Calculations on rock-salt CsBr with LDA yield a volume of 43 Å³ per atom.

Calculations on orthorhombic Ti<sub>3</sub>GaC (Cmcm) (-1.6% uniaxial strain along [001]) with MACE-MPA-0 (machine-learned potential) yield a volume of 14 Å³ per atom.

With r2SCAN+rVV10, we obtain for monoclinic Hg<sub>2</sub>C<sub>2</sub>P<sub>3</sub>N (P2<sub>1</sub>) a volume of 22 Å³ per atom.

Calculations on hexagonal ZnO (P6<sub>3</sub>mc) with N12-SX yield a volume of 12 Å³ per atom.